First-principles data

| crystal | symmetry | theory | r2SCAN-calculated ε_inf |
|---|---|---|---|
| cubic ordered AlSb0.75As0.25 | P-43m, cubic | r2SCAN meta-GGA | 9.79 |